Simulation summary

Ba3Bi2O8 (R-3m) by a fit to the RPA's screening (on r2SCAN's bands) → screening wavenumber 1.30 Å⁻¹
RbNa2P (Pmmn) by r2SCAN+rVV10 → hydrogenic donor binding energy 19.3 meV, donor Bohr radius 34.5 Å, static dielectric constant for point-charge screening 10.8
Ca2RhZn3 (R-3m), (10-11) surface by r²SCAN → workfunction 2.58 eV
stannite CuZn2GaSe4 (I-42m) by HSE → calculated smallest direct gap 1.76 eV, density 5.31 g/cc, formation energy with respect to competing phases 3 meV/atom